compound	space group	functional	result
La5PdSn2 intermetallic	Pbam	r²SCAN	ε_2 at 0.5 eV excluding the intraband (Drude) term 55; ε_2 at 0.75 eV excluding the intraband (Drude) term 45; ε_2 at 1 eV excluding the intraband (Drude) term 28; ε_2 at 1.25 eV excluding the intraband (Drude) term 24; ε_2 at 1.5 eV excluding the intraband (Drude) term 23; ε_2 at 2 eV excluding the intraband (Drude) term 16
La6SbAs3S2	C2/m	r2SCAN+rVV10	ε_2 at 3 eV excluding the intraband (Drude) term 6.6; ε_2 at 5 eV excluding the intraband (Drude) term 7.4
Y4InSn3 intermetallic	Pmm2	r²SCAN	ε_2 at 3 eV excluding the intraband (Drude) term 13; ε_2 at 5 eV excluding the intraband (Drude) term 10
Zr2Au3Ga intermetallic	Fmmm	r²SCAN	ε_2 at 3 eV excluding the intraband (Drude) term 12; ε_2 at 5 eV excluding the intraband (Drude) term 9.4
Co3PtAl4 intermetallic	P4/mmm	r²SCAN	ε_2 at 0.5 eV excluding the intraband (Drude) term 47; ε_2 at 0.75 eV excluding the intraband (Drude) term 27; ε_2 at 1 eV excluding the intraband (Drude) term 20; ε_2 at 1.25 eV excluding the intraband (Drude) term 18; ε_2 at 1.5 eV excluding the intraband (Drude) term 15; ε_2 at 2 eV excluding the intraband (Drude) term 13
Ti8CN4	R-3m	r²SCAN	ε_2 at 0.5 eV excluding the intraband (Drude) term 39; ε_2 at 0.75 eV excluding the intraband (Drude) term 49; ε_2 at 1 eV excluding the intraband (Drude) term 37; ε_2 at 1.25 eV excluding the intraband (Drude) term 25; ε_2 at 1.5 eV excluding the intraband (Drude) term 22; ε_2 at 2 eV excluding the intraband (Drude) term 20
palladium platinum germanide (Pd2PtGe)	P4/mmm	r²SCAN	ε_2 at 0.5 eV excluding the intraband (Drude) term 26; ε_2 at 0.75 eV excluding the intraband (Drude) term 24; ε_2 at 1 eV excluding the intraband (Drude) term 26; ε_2 at 1.25 eV excluding the intraband (Drude) term 32; ε_2 at 1.5 eV excluding the intraband (Drude) term 36; ε_2 at 2 eV excluding the intraband (Drude) term 52
Ti4VAu3 intermetallic	P4/mmm	r²SCAN	ε_2 at 3 eV excluding the intraband (Drude) term 14; ε_2 at 5 eV excluding the intraband (Drude) term 8.0
barium calcium magnesium silicide (BaCaMg2Si2)	P-3m1	r²SCAN	ε_2 at 3 eV excluding the intraband (Drude) term 15; ε_2 at 5 eV excluding the intraband (Drude) term 6.2
PtAg2Au5 intermetallic	Pbam	r²SCAN	ε_2 at 0.5 eV excluding the intraband (Drude) term 56; ε_2 at 0.75 eV excluding the intraband (Drude) term 48; ε_2 at 1 eV excluding the intraband (Drude) term 19; ε_2 at 1.25 eV excluding the intraband (Drude) term 12; ε_2 at 1.5 eV excluding the intraband (Drude) term 13; ε_2 at 2 eV excluding the intraband (Drude) term 11
LaCoPO	P4/nmm	r²SCAN	ε_2 at 3 eV excluding the intraband (Drude) term 4.4; ε_2 at 5 eV excluding the intraband (Drude) term 5.6
Ba2PdBi2 intermetallic	C2/m	r2SCAN+rVV10	ε_2 at 0.5 eV excluding the intraband (Drude) term 25; ε_2 at 0.75 eV excluding the intraband (Drude) term 16; ε_2 at 1 eV excluding the intraband (Drude) term 14; ε_2 at 1.25 eV excluding the intraband (Drude) term 11; ε_2 at 1.5 eV excluding the intraband (Drude) term 9.7; ε_2 at 2 eV excluding the intraband (Drude) term 11
MgRhAu intermetallic	Cm	r²SCAN	ε_2 at 0.5 eV excluding the intraband (Drude) term 74; ε_2 at 0.75 eV excluding the intraband (Drude) term 49; ε_2 at 1 eV excluding the intraband (Drude) term 35; ε_2 at 1.25 eV excluding the intraband (Drude) term 26; ε_2 at 1.5 eV excluding the intraband (Drude) term 20; ε_2 at 2 eV excluding the intraband (Drude) term 16
Mg2Pt2Zn3	C2/m	r²SCAN	ε_2 at 3 eV excluding the intraband (Drude) term 7.6; ε_2 at 5 eV excluding the intraband (Drude) term 4.9
Mg8IrAg2 intermetallic	Immm	r²SCAN	ε_2 at 3 eV excluding the intraband (Drude) term 9.7; ε_2 at 5 eV excluding the intraband (Drude) term 2.9
niobium ruthenium antimonide (Nb5Ru6Sb)	Immm	r²SCAN	ε_2 at 3 eV excluding the intraband (Drude) term 31; ε_2 at 5 eV excluding the intraband (Drude) term 14
D022 Pd3Tl	-	r²SCAN	ε_2 at 0.5 eV excluding the intraband (Drude) term 20; ε_2 at 0.75 eV excluding the intraband (Drude) term 19; ε_2 at 1 eV excluding the intraband (Drude) term 24; ε_2 at 1.25 eV excluding the intraband (Drude) term 29; ε_2 at 1.5 eV excluding the intraband (Drude) term 29; ε_2 at 2 eV excluding the intraband (Drude) term 19
ZrTiZnAl intermetallic	P4mm	r²SCAN	ε_2 at 0.5 eV excluding the intraband (Drude) term 65; ε_2 at 0.75 eV excluding the intraband (Drude) term 59; ε_2 at 1 eV excluding the intraband (Drude) term 35; ε_2 at 1.25 eV excluding the intraband (Drude) term 25; ε_2 at 1.5 eV excluding the intraband (Drude) term 22; ε_2 at 2 eV excluding the intraband (Drude) term 19
Ba2Bi3	P4/mbm	r2SCAN+rVV10	ε_2 at 3 eV excluding the intraband (Drude) term 11; ε_2 at 5 eV excluding the intraband (Drude) term 4.3
ScTi2Co2 intermetallic	I4/mmm	r²SCAN	ε_2 at 0.5 eV excluding the intraband (Drude) term 43; ε_2 at 0.75 eV excluding the intraband (Drude) term 36; ε_2 at 1 eV excluding the intraband (Drude) term 27; ε_2 at 1.25 eV excluding the intraband (Drude) term 24; ε_2 at 1.5 eV excluding the intraband (Drude) term 24; ε_2 at 2 eV excluding the intraband (Drude) term 22
lanthanum bismuth arsenide (La6BiAs5)	C2/m	r2SCAN+rVV10	ε_2 at 0.5 eV excluding the intraband (Drude) term 9.9; ε_2 at 0.75 eV excluding the intraband (Drude) term 10; ε_2 at 1 eV excluding the intraband (Drude) term 9.9; ε_2 at 1.25 eV excluding the intraband (Drude) term 9.3; ε_2 at 1.5 eV excluding the intraband (Drude) term 9.3; ε_2 at 2 eV excluding the intraband (Drude) term 8.3
strontium nickel arsenide (SrNiAs)	P63/mmc	r²SCAN	ε_2 at 0.5 eV excluding the intraband (Drude) term 1.7; ε_2 at 0.75 eV excluding the intraband (Drude) term 31; ε_2 at 1 eV excluding the intraband (Drude) term 12; ε_2 at 1.25 eV excluding the intraband (Drude) term 9.8; ε_2 at 1.5 eV excluding the intraband (Drude) term 9.5; ε_2 at 2 eV excluding the intraband (Drude) term 5.9
YZrCu2 intermetallic	P4/mmm	r²SCAN	ε_2 at 0.5 eV excluding the intraband (Drude) term 50; ε_2 at 0.75 eV excluding the intraband (Drude) term 49; ε_2 at 1 eV excluding the intraband (Drude) term 38; ε_2 at 1.25 eV excluding the intraband (Drude) term 22; ε_2 at 1.5 eV excluding the intraband (Drude) term 15; ε_2 at 2 eV excluding the intraband (Drude) term 13
Y5ScCu6 intermetallic	Immm	r²SCAN	ε_2 at 3 eV excluding the intraband (Drude) term 6.4; ε_2 at 5 eV excluding the intraband (Drude) term 8.3
BaNiPdGa intermetallic	R3m	r²SCAN	ε_2 at 0.5 eV excluding the intraband (Drude) term 74; ε_2 at 0.75 eV excluding the intraband (Drude) term 29; ε_2 at 1 eV excluding the intraband (Drude) term 14; ε_2 at 1.25 eV excluding the intraband (Drude) term 13; ε_2 at 1.5 eV excluding the intraband (Drude) term 14; ε_2 at 2 eV excluding the intraband (Drude) term 11
Mg8CuAu2	Immm	r²SCAN	ε_2 at 3 eV excluding the intraband (Drude) term 7.9; ε_2 at 5 eV excluding the intraband (Drude) term 1.8
vanadium iridium germanide (V6IrGe)	Pm-3	r²SCAN	ε_2 at 3 eV excluding the intraband (Drude) term 18; ε_2 at 5 eV excluding the intraband (Drude) term 11
Mg3Pd2Al7 intermetallic	R-3m	r²SCAN	ε_2 at 3 eV excluding the intraband (Drude) term 14; ε_2 at 5 eV excluding the intraband (Drude) term 4.2
mercury bismuth antimonide (HgBiSb)	I4mm	r2SCAN+rVV10	ε_2 at 3 eV excluding the intraband (Drude) term 5.3; ε_2 at 5 eV excluding the intraband (Drude) term 2.8
lanthanum actinium nitride (LaAc3N4)	Cmmm	r²SCAN	ε_2 at 0.5 eV excluding the intraband (Drude) term 3.7; ε_2 at 0.75 eV excluding the intraband (Drude) term 5.3; ε_2 at 1 eV excluding the intraband (Drude) term 4.7; ε_2 at 1.25 eV excluding the intraband (Drude) term 4.2; ε_2 at 1.5 eV excluding the intraband (Drude) term 3.8; ε_2 at 2 eV excluding the intraband (Drude) term 3.2
yttrium rhodium phosphide (Y2Rh12P7)	P-3	r²SCAN	ε_2 at 3 eV excluding the intraband (Drude) term 13; ε_2 at 5 eV excluding the intraband (Drude) term 9.1
strontium copper aluminum germanide (Sr2Cu4AlGe3)	P-4m2	r²SCAN	ε_2 at 0.5 eV excluding the intraband (Drude) term 53; ε_2 at 0.75 eV excluding the intraband (Drude) term 34; ε_2 at 1 eV excluding the intraband (Drude) term 18; ε_2 at 1.25 eV excluding the intraband (Drude) term 17; ε_2 at 1.5 eV excluding the intraband (Drude) term 15; ε_2 at 2 eV excluding the intraband (Drude) term 10